Simulation summary

monoclinic C6H6F8O6 (C2/c), at 2 GPa by rVV10 → orientationally averaged effective hole mass (harmonic average) 2.249 m0
trigonal ZrCr2Se8 (P-3m1), on the lattice of ZrMo2Se8 by PBEsol+DMFT → largest paramagnetic-state d-shell local moment at long times 0.197 μB, maximum equal-time d-shell moment 1.954 μB, quasi-particle mass in units of the bare band mass 1.117
MnSTe (F-43m) by r²SCAN → speed of sound (longitudinal, polycrystalline) 4.317 km s⁻¹, polycrystalline shear wave velocity 2.405 km s⁻¹, Debye temperature Θ_D from the average sound velocity 297.2 K
orthorhombic BaRu2Ge2 (Fddd), at 6 GPa by r²SCAN → volume 20.5 Å^3/atom
rhombohedral CoB2SnO6 (R-3) by GGA-PBEsol → volume 9.5 Å^3/atom
A15 Ti3Ir, -1% uniaxial strain along [001] by HSEsol → mean density of states in a window of roughly ±0.2 eV centred on E_F 0.779 states/eV per atom, E_strained − E_unstrained -0.743 meV per atom, uniaxial stress (+ tensile, − compressive) 1.203 GPa
Li2CdSiTe4 (I-42m), -0.75% uniaxial strain along [001] by HSE → computed smallest valence-to-conduction band gap at the same k-point 2.105 eV, E_strained − E_unstrained 0.130 meV per atom, uniaxial stress (+ tensile, − compressive) -0.174 GPa
rhombohedral CuSnBi (R-3m), at 6 GPa by r2SCAN+SOC → volume 22.6 Å^3/atom
Z-phase NbCrN, +1.6% biaxial strain in the (100) plane by PET-OMat-S (machine-learned potential) → E_strained − E_unstrained 6.997 meV per atom, half-trace of the in-plane stress tensor (compression negative) 6.044 GPa
δ-Sb2Te, +3% uniaxial strain along [11-20] by HSE06+D3(BJ) → mean density of states in a window of roughly ±0.2 eV centred on E_F 0.069 states/eV per atom, E_strained − E_unstrained 4.750 meV per atom, uniaxial stress (+ tensile, − compressive) 1.796 GPa
spinel zinc gallium oxide (Fd-3m) by HSE06+BSE → RI at 589 nm (incl. excitons) 1.996; vs measured: refractive index 1.936 (spinel, single crystal, at 800 nm, ellipsometry)
tetragonal PbCdSe2 (P4/mmm) by GGA-PBEsol → ΔH_f -0.18 eV/atom